Within r2SCAN, a (101)-oriented surface of Ir-Pt compound Ir8Pt (space group I4/mmm) (slab thickness = 13.9 Å) is found to have a density of states within about 0.2 eV of the Fermi energy of 1.115 states/eV per atom.

Within r2SCAN, a (001)-oriented surface of ScFe4Si2 (scandium iron silicide) (space group P42/mnm) (slab thickness = 5.6 Å) is found to have a density of states within about 0.2 eV of the Fermi energy of 0.729 states/eV per atom, a spin polarization ratio near the Fermi energy of -19.41 % and a maximum local spin moment of 2.627 Bohr magnetons.

Within BEEF-vdW, a (10-10)-oriented surface of Ca3RhGa3Ge2 (calcium rhodium gallium germanide) (space group P-62m) (slab thickness = 5.9 Å) is found to have a density of states within about 0.2 eV of the Fermi energy of 1.029 states/eV per atom.

A (10-10) film of Mn3Cu4Ge2 (manganese copper germanide) (ca. 12 Å thick, in the ordered crystal's own setting, outermost Cu sites occupied by Ni) was studied in PBEsol, where its density of states within about 0.2 eV of the Fermi energy equals 0.608 states/eV per atom, its spin polarization ratio near the Fermi energy equals -18.20 % and its maximum local spin moment equals 3.499 Bohr magnetons.